According to r2SCAN, Sr2Pd2Ag (P4/mbm) has a lattice constant a of 7.594 Å, a lattice constant c of 4.277 Å, a density of 6.677 g/cm³, a mean distance to the nearest neighbour of 2.903 Å and a shortest distance between two atoms of 2.759 Å.